First-principles data

Q: What does transition-state theory on HSE06-D3(BJ)//r2SCAN+rVV10 give for the reaction Ru(cymene)(chd·H)* + H2 → Ru(chd·H)(H2)* + cymene (with the co-reactant's H-H bond parted) on Ru(cymene)(chd)-dosed a-HfO2, 6.7 OH/nm², i.e. O-H* + Ru(cymene)(chd) → O-Ru(cymene)(chd·H)* (1.19 nm² periodic slab, gas held at 10 Pa) (remark: not checked against measurements; a lower path may exist; a structure isn't fully relaxed; crowded by its periodic images; one patch of a glass that a learned potential made; the saddle may be that of another motion; with estimated vibrations)?
A: The log10 of the site-normalised net rate (s⁻¹) at 150 °C, parallel reactions not considered is -9.6, the log10 of the site-normalised net rate (s⁻¹) at 250 °C, parallel reactions not considered is -7.0, the log10 of the site-normalised net rate (s⁻¹) at 350 °C, parallel reactions not considered is -5.2 and the log10 of the site-normalised net rate (s⁻¹) at 450 °C, parallel reactions not considered is -3.9.

Task: estimate the transition-state theory on r2SCAN+rVV10 result for the reaction Si2Cl6 → Si(SiCl3)Cl2* + Cl* at a full inhibitor layer of butanethiol (bound by BuSH → C4H9S* + ½ H2; 6.1 per nm²), less one molecule per cell, on bare W(110) (1.48 nm² cell, gas at 10 Pa) (remark: not checked against measurements; from a constrained structure, not a true saddle; other bonds change too; the product can fall back, so it assumes a further step that takes 1 s; the reference layer relaxed to a lower form; the top may be a constrained point on the way into the layer; with estimated vibrations).
Answer: log10 of the site-normalised net rate (s⁻¹) at 250 °C, parallel reactions not considered -8.6, log10 of the site-normalised net rate (s⁻¹) at 400 °C, parallel reactions not considered -9.9 and log10 of the site-normalised net rate (s⁻¹) at 550 °C, parallel reactions not considered -10.7

Q: What does transition-state theory on rev-vdW-DF2//r2SCAN+rVV10 give for the reaction MoCl5 → MoCl4* + Cl* at a full inhibitor layer of methanesulfonic acid (bound by MeSO3H → CH3SO3* + ½ H2; 5.6 per nm²) on clean TiN(100) surface (1.78 nm² periodic slab, gas held at 10 Pa) (remark: not checked against measurements; from a constrained structure, not a true saddle; the adsorbed precursor is ionized, so this holds only at about one per cell; the final products' energy is unknown; with estimated vibrations)?
A: The log10 of the site-normalised net rate (s⁻¹) at 250 °C, parallel reactions not considered is -39.2, the log10 of the site-normalised net rate (s⁻¹) at 400 °C, parallel reactions not considered is -30.9 and the log10 of the site-normalised net rate (s⁻¹) at 550 °C, parallel reactions not considered is -25.7.

Q: What does transition-state theory on optB88-vdW//r2SCAN+rVV10 give for the reaction [C6H5O]* + Ru(tmm)(CO)3 → [C6H5O]Ru(tmm)(CO)2* + CO (Ru(tmm)(CO)3 = tricarbonyl(trimethylenemethane)ruthenium) at a full inhibitor layer of phenol (bound by phenol + OH* → C6H5O* + H2O; 4.1 per nm²), less one molecule per cell, on amorphous SiO2 with 4.1 OH per nm² (1.45 nm² cell, gas at 10 Pa) (remark: not checked against measurements; from a constrained structure, not a true saddle; one patch of a glass that a learned potential made; the slab has a lower form; with estimated vibrations)?
A: The log10 of the site-normalised net rate (s⁻¹) at 150 °C, parallel reactions not considered is -21.5, the log10 of the site-normalised net rate (s⁻¹) at 250 °C, parallel reactions not considered is -17.7 and the log10 of the site-normalised net rate (s⁻¹) at 350 °C, parallel reactions not considered is -15.1.